Calculated properties

compound  space group  system  theory  V/N [A^3/atom]
N (nitrogen)  C2/c  P = 8 GPa  r2SCAN+D3(BJ)  13
Ag2F5OSb  Imm2  -  PBEsol  19
GaLaPd2  R-3m  -  PET-OMat-S (machine-learned potential)  21
GeHf2O8Si  I-4m2  -  LDA  11
AsCd2P3Si2  C2  -  vdW-DF3-opt2  22
C3S2 (carbon subsulfide)  Cmce  P = 2 GPa  rVV10  18
MgZnGeS4  I-4  -2.4% uniaxial strain along [110]  PET-OMat-S+D3(BJ) (machine-learned potential)  21
In2AlAsSb2  I-4m2  +3% biaxial strain in the (001) plane  PBEsol  31
Si2TaZr  P21/m  -  PBEsol  16
As3Cu4Mg4P  I4mm  -  HSE06  16
SbSeTe  P-1  -  vdW-DF3-opt2  30
Al2As3B  P3m1  uniaxial strain ∥ [0001]: +0.5%  PBEsol  20